Relaxed structures from a DFT study of the reaction O-H* + O-Ti(NMe2)3* → (O)2Ti(NMe2)2* + HNMe2 (later ligand exchange; following O-H* + Ti(NMe2)4 → O-Ti(NMe2)3* + HNMe2; the grafted Ti is bonded to one O of the surface) on Si(100)-(2×1), with one OH and one H on each dimer, and every OH on the same side of the row

They can include metastable forms, forms that only their symmetry keeps from distorting, and reference structures, such as a clean host or a free molecule. Many lattices were held, and may come from another functional. Learned potentials proposed many of the starting structures, and made any amorphous part.

A slab (4 C, 34 H, 2 N, 4 O, 56 Si and 1 Ti atoms), relaxed in r2SCAN+rVV10 with the first 32 atoms held:
101
Lattice="10.8715 0 0 0 10.8715 0 0 0 27.5" pbc="T T F"
H 0.806 0.806 6.006
H 6.239 0.804 6
H 1.912 1.912 6.006
H 7.35 1.914 6
H 3.524 3.524 6.006
H 8.957 3.522 6
H 4.63 4.63 6.006
H 10.068 4.632 6
H 0.804 6.239 6
H 6.242 6.242 6.006
H 7.348 7.348 6.006
H 1.914 7.35 6
H 3.522 8.957 6
H 8.959 8.959 6.006
H 4.632 10.068 6
H 10.066 10.066 6.006
Si 0 0 6.928
Si 5.436 0 6.928
Si 2.718 2.718 6.928
Si 8.154 2.718 6.928
Si 0 5.436 6.928
Si 5.436 5.436 6.928
Si 2.718 8.154 6.928
Si 8.154 8.154 6.928
Si 4.077 1.359 8.287
Si 9.513 1.359 8.287
Si 1.359 4.077 8.287
Si 6.795 4.077 8.287
Si 4.077 6.795 8.287
Si 9.513 6.795 8.287
Si 1.359 9.513 8.287
Si 6.795 9.513 8.287
Si 8.134 0.024 9.643
Si 5.467 2.702 9.641
Si 10.846 2.741 9.64
Si 8.165 5.412 9.645
Si 2.696 5.461 9.641
Si 0.026 8.141 9.645
Si 5.413 8.174 9.643
Si 2.736 10.839 9.64
Si 1.349 1.346 10.908
Si 4.09 4.09 10.912
Si 6.779 6.787 10.93
Si 9.52 9.527 10.928
Si 6.806 1.366 11.077
Si 9.504 4.074 11.074
Si 1.365 6.803 11.076
Si 4.072 9.502 11.079
Si 2.753 2.682 12.183
Si 8.18 8.128 12.217
Si 10.864 0.022 12.272
Si 5.411 5.449 12.28
Si 0.002 5.433 12.449
Si 5.445 10.865 12.45
Si 8.162 2.718 12.495
Si 2.724 8.142 12.499
Si 1.455 3.979 13.611
Si 4.023 1.415 13.701
Si 6.722 4.148 13.727
Si 9.454 6.849 13.728
Si 6.874 9.422 13.661
Si 1.292 9.585 13.722
Si 9.586 1.316 13.801
Si 4.122 6.723 13.819
Si 2.233 0.5 14.92
Si 4.932 3.206 14.923
Si 7.644 5.943 14.935
Si 10.368 8.662 14.925
Si 8.624 10.341 14.927
Si 0.57 2.259 14.96
Si 3.169 4.866 14.963
Si 5.957 7.683 14.96
H 2.617 0.136 16.317
H 5.297 2.815 16.319
H 8.004 5.571 16.336
H 10.727 8.32 16.335
O 0.394 2.836 16.499
O 2.558 5.021 16.488
O 5.591 8.201 16.496
O 8.006 10.614 16.461
H 6.158 8.916 16.812
H 8.552 0.269 17.054
H 10.535 5.749 17.066
Ti 1.529 3.888 17.536
C 10.499 5.833 18.16
H 10.756 6.873 18.413
H 9.456 5.652 18.462
H 1.319 1.182 18.643
N 2.653 2.8 18.577
H 4.193 4.225 18.646
H 3.03 0.732 18.756
H 4.739 2.541 18.756
N 0.535 4.892 18.783
C 2.286 1.483 19.055
C 3.947 3.242 19.056
H 2.214 1.467 20.153
H 3.957 3.312 20.154
C 0.535 4.955 20.223
H 1.233 4.222 20.633
H 10.406 4.746 20.633
H 0.832 5.953 20.58

A slab (4 C, 34 H, 2 N, 4 O, 56 Si and 1 Ti atoms), relaxed in r2SCAN+rVV10 with the first 32 atoms held:
101
Lattice="10.8715 0 0 0 10.8715 0 0 0 27.5" pbc="T T F"
H 0.806 0.806 6.006
H 6.239 0.804 6
H 1.912 1.912 6.006
H 7.35 1.914 6
H 3.524 3.524 6.006
H 8.957 3.522 6
H 4.63 4.63 6.006
H 10.068 4.632 6
H 0.804 6.239 6
H 6.242 6.242 6.006
H 7.348 7.348 6.006
H 1.914 7.35 6
H 3.522 8.957 6
H 8.959 8.959 6.006
H 4.632 10.068 6
H 10.066 10.066 6.006
Si 0 0 6.928
Si 5.436 0 6.928
Si 2.718 2.718 6.928
Si 8.154 2.718 6.928
Si 0 5.436 6.928
Si 5.436 5.436 6.928
Si 2.718 8.154 6.928
Si 8.154 8.154 6.928
Si 4.077 1.359 8.287
Si 9.513 1.359 8.287
Si 1.359 4.077 8.287
Si 6.795 4.077 8.287
Si 4.077 6.795 8.287
Si 9.513 6.795 8.287
Si 1.359 9.513 8.287
Si 6.795 9.513 8.287
Si 8.133 0.024 9.643
Si 5.467 2.702 9.641
Si 10.846 2.742 9.64
Si 8.165 5.413 9.645
Si 2.695 5.461 9.641
Si 0.026 8.141 9.645
Si 5.413 8.174 9.643
Si 2.736 10.839 9.64
Si 1.349 1.347 10.908
Si 4.09 4.09 10.912
Si 6.778 6.787 10.93
Si 9.521 9.527 10.927
Si 6.806 1.366 11.077
Si 9.505 4.075 11.074
Si 1.365 6.803 11.076
Si 4.071 9.501 11.079
Si 2.753 2.682 12.183
Si 8.18 8.127 12.216
Si 10.864 0.022 12.271
Si 5.411 5.449 12.28
Si 0.003 5.434 12.45
Si 5.444 10.865 12.449
Si 8.162 2.719 12.495
Si 2.724 8.142 12.5
Si 1.456 3.979 13.611
Si 4.023 1.415 13.7
Si 6.723 4.15 13.727
Si 9.454 6.85 13.728
Si 6.874 9.422 13.658
Si 1.292 9.586 13.723
Si 9.586 1.317 13.799
Si 4.122 6.723 13.819
Si 2.232 0.502 14.921
Si 4.934 3.205 14.922
Si 7.644 5.945 14.936
Si 10.367 8.665 14.926
Si 8.622 10.342 14.924
Si 0.569 2.26 14.959
Si 3.171 4.865 14.964
Si 5.957 7.685 14.96
H 2.617 0.137 16.318
H 5.298 2.813 16.318
H 8.006 5.572 16.337
H 10.726 8.322 16.336
O 0.387 2.839 16.496
O 2.562 5.018 16.49
O 5.591 8.205 16.495
O 8.001 10.618 16.457
H 6.152 8.926 16.809
H 8.543 0.28 17.047
H 10.588 5.777 17.052
Ti 1.525 3.888 17.533
C 10.527 5.852 18.146
H 9.474 5.685 18.421
H 10.795 6.885 18.413
H 1.284 1.185 18.634
N 2.637 2.788 18.573
H 4.19 4.198 18.643
H 2.989 0.716 18.76
H 4.719 2.508 18.761
N 0.533 4.891 18.782
C 2.251 1.477 19.052
C 3.933 3.219 19.055
H 2.172 1.464 20.15
H 3.94 3.293 20.153
C 0.5 4.94 20.221
H 1.182 4.198 20.64
H 10.36 4.737 20.605
H 0.797 5.932 20.595

A slab (4 C, 34 H, 2 N, 4 O, 56 Si and 1 Ti atoms), relaxed in r2SCAN+rVV10 with the first 32 atoms held:
101
Lattice="10.8715 0 0 0 10.8715 0 0 0 27.5" pbc="T T F"
H 0.806 0.806 6.006
H 6.239 0.804 6
H 1.912 1.912 6.006
H 7.35 1.914 6
H 3.524 3.524 6.006
H 8.957 3.522 6
H 4.63 4.63 6.006
H 10.068 4.632 6
H 0.804 6.239 6
H 6.242 6.242 6.006
H 7.348 7.348 6.006
H 1.914 7.35 6
H 3.522 8.957 6
H 8.959 8.959 6.006
H 4.632 10.068 6
H 10.066 10.066 6.006
Si 0 0 6.928
Si 5.436 0 6.928
Si 2.718 2.718 6.928
Si 8.154 2.718 6.928
Si 0 5.436 6.928
Si 5.436 5.436 6.928
Si 2.718 8.154 6.928
Si 8.154 8.154 6.928
Si 4.077 1.359 8.287
Si 9.513 1.359 8.287
Si 1.359 4.077 8.287
Si 6.795 4.077 8.287
Si 4.077 6.795 8.287
Si 9.513 6.795 8.287
Si 1.359 9.513 8.287
Si 6.795 9.513 8.287
Si 8.128 0.023 9.641
Si 5.447 2.695 9.643
Si 10.851 2.743 9.642
Si 8.179 5.423 9.643
Si 2.695 5.456 9.644
Si 0.02 8.121 9.639
Si 5.414 8.178 9.643
Si 2.748 10.855 9.64
Si 1.375 1.372 10.913
Si 4.063 4.07 10.93
Si 6.801 6.807 10.925
Si 9.503 9.497 10.906
Si 6.784 1.356 11.072
Si 9.519 4.087 11.074
Si 1.357 6.789 11.08
Si 4.083 9.518 11.079
Si 5.46 5.413 12.219
Si 0.037 10.833 12.18
Si 2.702 2.727 12.279
Si 8.149 8.167 12.266
Si 8.155 2.717 12.444
Si 5.437 0.002 12.492
Si 0.007 5.431 12.494
Si 2.724 8.15 12.462
Si 9.609 1.262 13.599
Si 4.005 1.431 13.741
Si 6.736 4.131 13.722
Si 4.157 6.704 13.672
Si 9.448 6.868 13.728
Si 1.299 9.576 13.713
Si 1.413 4.013 13.802
Si 6.86 9.46 13.78
Si 2.207 0.496 14.94
Si 0.453 2.166 14.94
Si 4.94 3.225 14.946
Si 7.656 5.932 14.927
Si 5.918 7.616 14.93
Si 10.375 8.664 14.93
Si 8.699 10.415 14.933
Si 3.242 4.959 14.966
H 2.556 0.115 16.342
H 5.325 2.859 16.344
H 8.009 5.575 16.335
H 10.753 8.302 16.33
O 8.45 0.148 16.457
O 10.694 2.378 16.454
O 2.852 5.467 16.499
O 5.321 7.898 16.471
H 3.42 6.17 16.838
H 5.912 8.36 17.073
Ti 9.506 1.337 17.397
H 9.675 4.169 18.284
N 8.419 2.497 18.432
H 9.354 9.393 18.431
N 10.572 0.224 18.508
H 7.991 4.542 18.69
H 7.022 0.973 18.8
H 1.061 1.791 18.838
H 6.373 2.613 18.93
C 8.809 3.824 18.854
H 0.171 9.072 18.859
H 1.74 0.169 19.042
C 10.21 9.781 18.987
C 7.258 1.99 19.13
C 0.841 0.784 19.203
H 9.064 3.853 19.926
H 9.952 9.796 20.059
H 7.414 1.969 20.22
H 0.666 0.843 20.289

A slab (4 C, 34 H, 2 N, 4 O, 56 Si and 1 Ti atoms), relaxed in r2SCAN+rVV10 with the first 32 atoms held:
101
Lattice="10.8715 0 0 0 10.8715 0 0 0 27.5" pbc="T T F"
H 0.806 0.806 6.006
H 6.239 0.804 6
H 1.912 1.912 6.006
H 7.35 1.914 6
H 3.524 3.524 6.006
H 8.957 3.522 6
H 4.63 4.63 6.006
H 10.068 4.632 6
H 0.804 6.239 6
H 6.242 6.242 6.006
H 7.348 7.348 6.006
H 1.914 7.35 6
H 3.522 8.957 6
H 8.959 8.959 6.006
H 4.632 10.068 6
H 10.066 10.066 6.006
Si 0 0 6.928
Si 5.436 0 6.928
Si 2.718 2.718 6.928
Si 8.154 2.718 6.928
Si 0 5.436 6.928
Si 5.436 5.436 6.928
Si 2.718 8.154 6.928
Si 8.154 8.154 6.928
Si 4.077 1.359 8.287
Si 9.513 1.359 8.287
Si 1.359 4.077 8.287
Si 6.795 4.077 8.287
Si 4.077 6.795 8.287
Si 9.513 6.795 8.287
Si 1.359 9.513 8.287
Si 6.795 9.513 8.287
Si 8.133 0.024 9.643
Si 5.467 2.702 9.641
Si 10.846 2.741 9.64
Si 8.165 5.413 9.645
Si 2.695 5.461 9.641
Si 0.025 8.142 9.645
Si 5.413 8.174 9.643
Si 2.736 10.839 9.64
Si 1.349 1.346 10.908
Si 4.089 4.089 10.912
Si 6.779 6.787 10.93
Si 9.52 9.527 10.928
Si 6.806 1.366 11.077
Si 9.504 4.075 11.073
Si 1.364 6.803 11.076
Si 4.072 9.502 11.079
Si 2.753 2.681 12.183
Si 8.179 8.128 12.218
Si 10.864 0.022 12.271
Si 5.411 5.449 12.278
Si 0.002 5.434 12.449
Si 5.445 10.865 12.45
Si 8.162 2.718 12.495
Si 2.724 8.142 12.498
Si 1.454 3.978 13.609
Si 4.024 1.414 13.701
Si 6.721 4.149 13.725
Si 9.454 6.849 13.729
Si 6.873 9.422 13.662
Si 1.292 9.585 13.721
Si 9.586 1.316 13.8
Si 4.122 6.724 13.816
Si 2.233 0.499 14.919
Si 4.932 3.207 14.923
Si 7.641 5.944 14.933
Si 10.368 8.664 14.924
Si 8.624 10.342 14.927
Si 0.571 2.257 14.957
Si 3.169 4.867 14.958
Si 5.955 7.683 14.96
H 2.615 0.136 16.318
H 5.296 2.817 16.32
H 7.996 5.569 16.335
H 10.729 8.327 16.334
O 0.395 2.834 16.496
O 2.557 5.027 16.482
O 5.588 8.199 16.496
O 8.008 10.617 16.462
H 6.154 8.914 16.815
H 10.541 5.749 16.991
H 8.552 0.277 17.051
Ti 1.519 3.901 17.528
C 10.473 5.843 18.083
H 10.711 6.888 18.332
H 9.424 5.653 18.358
N 2.638 2.826 18.589
H 1.328 1.19 18.66
H 4.155 4.277 18.653
N 0.502 4.92 18.741
H 3.046 0.764 18.77
H 4.73 2.602 18.76
C 2.291 1.506 19.069
C 3.927 3.29 19.063
H 2.223 1.49 20.168
H 3.94 3.36 20.161
C 0.467 5.004 20.179
H 0.739 6.013 20.528
H 1.167 4.29 20.616
H 10.332 4.785 20.569

A slab (4 C, 34 H, 2 N, 4 O, 56 Si and 1 Ti atoms), relaxed in r2SCAN+rVV10 with the first 32 atoms held:
101
Lattice="10.8715 0 0 0 10.8715 0 0 0 27.5" pbc="T T F"
H 0.806 0.806 6.006
H 6.239 0.804 6
H 1.912 1.912 6.006
H 7.35 1.914 6
H 3.524 3.524 6.006
H 8.957 3.522 6
H 4.63 4.63 6.006
H 10.068 4.632 6
H 0.804 6.239 6
H 6.242 6.242 6.006
H 7.348 7.348 6.006
H 1.914 7.35 6
H 3.522 8.957 6
H 8.959 8.959 6.006
H 4.632 10.068 6
H 10.066 10.066 6.006
Si 0 0 6.928
Si 5.436 0 6.928
Si 2.718 2.718 6.928
Si 8.154 2.718 6.928
Si 0 5.436 6.928
Si 5.436 5.436 6.928
Si 2.718 8.154 6.928
Si 8.154 8.154 6.928
Si 4.077 1.359 8.287
Si 9.513 1.359 8.287
Si 1.359 4.077 8.287
Si 6.795 4.077 8.287
Si 4.077 6.795 8.287
Si 9.513 6.795 8.287
Si 1.359 9.513 8.287
Si 6.795 9.513 8.287
Si 8.129 0.023 9.64
Si 5.447 2.694 9.645
Si 10.85 2.743 9.641
Si 8.179 5.424 9.645
Si 2.695 5.456 9.643
Si 0.019 8.121 9.64
Si 5.416 8.177 9.643
Si 2.749 10.856 9.641
Si 1.372 1.372 10.913
Si 4.06 4.069 10.931
Si 6.803 6.809 10.928
Si 9.502 9.5 10.908
Si 6.788 1.357 11.073
Si 9.518 4.084 11.076
Si 1.355 6.782 11.079
Si 4.087 9.519 11.077
Si 5.461 5.41 12.216
Si 0.034 10.836 12.183
Si 2.693 2.73 12.281
Si 8.146 8.175 12.273
Si 2.727 8.146 12.449
Si 5.445 0 12.493
Si 8.157 2.715 12.451
Si 0.006 5.423 12.498
Si 9.608 1.26 13.613
Si 4.007 1.43 13.725
Si 6.736 4.132 13.726
Si 4.156 6.703 13.661
Si 9.447 6.867 13.723
Si 1.304 9.568 13.699
Si 1.403 4.003 13.82
Si 6.867 9.469 13.801
Si 2.219 0.484 14.92
Si 4.927 3.226 14.934
Si 7.65 5.944 14.924
Si 5.906 7.622 14.928
Si 10.387 8.654 14.922
Si 0.455 2.142 14.964
Si 3.238 4.964 14.96
Si 8.723 10.412 14.96
H 2.587 0.092 16.314
H 5.289 2.853 16.335
H 8.008 5.601 16.334
H 10.773 8.289 16.319
O 8.544 0.118 16.497
O 10.718 2.292 16.492
O 2.872 5.483 16.495
O 5.291 7.895 16.463
H 3.437 6.2 16.811
H 7.862 3.054 17.064
H 5.836 8.424 17.054
Ti 9.683 1.166 17.538
C 7.806 3.126 18.158
H 6.753 2.964 18.436
H 8.079 4.158 18.428
N 10.803 0.063 18.567
H 1.535 1.418 18.593
H 9.402 9.376 18.669
H 2.008 10.583 18.696
N 8.68 2.159 18.787
H 0.222 8.852 18.754
C 1.255 0.448 19.012
C 10.388 9.638 19.061
H 1.297 0.52 20.109
C 8.647 2.2 20.227
H 10.335 9.632 20.16
H 9.321 1.448 20.642
H 7.633 2.004 20.609
H 8.955 3.187 20.608
